We ran GGA-PBEsol on neutral gold on the indium site (next to 4 Au, 3 In and 3 Sn) in PdAu₃In₃Sn₃ intermetallic (P3m1) (supercell of 30 atoms) and found that its density of states within about 0.4 eV of the Fermi energy is 0.339 states/eV per atom.
When BaPdGe (barium palladium germanide) (P2₁3) is calculated with r²SCAN+SOC, the density of states within about 0.4 eV of the Fermi energy is 0.317 states/eV per atom.
When Cd substituting for Cu in PtCu3 (Pm-3m) (1 in 24) is calculated with WC, the density of states within about 0.4 eV of the Fermi energy is 0.443 states/eV per atom.
We ran HISS on a neutral Cu-on-Si antisite in Cu2SiSe4 (I-42m) (35-atom cell) and found that its density of states within about 0.4 eV of the Fermi energy is 0.568 states/eV per atom.
When tin replacing iridium in Sc₆IrTe₂ (scandium iridium telluride) (P31m) (1-in-6 replacement) is calculated with r²SCAN, the density of states within about 0.4 eV of the Fermi energy is 0.940 states/eV per atom.
When BaRhIrSn2 (P4/nmm) is calculated with HSE, the density of states within about 0.4 eV of the Fermi energy is 0.520 states/eV per atom.
We ran vdW-DF-C09 on O substituting for N in K3N (P63/mcm) (1 in 6) and found that its density of states within about 0.4 eV of the Fermi energy is 0.702 states/eV per atom.
We ran HSE on Ta2RuCo2Ni3 (Amm2) and found that its density of states within about 0.4 eV of the Fermi energy is 0.336 states/eV per atom, its spin polarisation near the Fermi level is 10.07 %, its maximum site-projected spin moment is 1.766 μ_B and its mixing energy relative to Ta₂RuCo₅ and Ta₂RuNi₅ in the Cmmm structure is -148.2 meV per atom.
When Mg₃La₃Ir₂Au intermetallic (P31m) is calculated with rVV10, the density of states within about 0.4 eV of the Fermi energy is 0.657 states/eV per atom.
We ran r²SCAN+rVV10 on TaPt₂Se₅Te (Cm) and found that its density of states within about 0.4 eV of the Fermi energy is 0.282 states/eV per atom.
We ran TM on titanium replacing tantalum in B1 TaC (1-in-27 replacement) and found that its density of states within about 0.4 eV of the Fermi energy is 0.297 states/eV per atom.
We ran HISS on the neutral aluminum vacancy (next to 6 Al, 6 Rh and 2 Ru) in RuRh₃Al₄ intermetallic (Pmmm) (supercell of 32 atoms) and found that its density of states within about 0.4 eV of the Fermi energy is 0.204 states/eV per atom.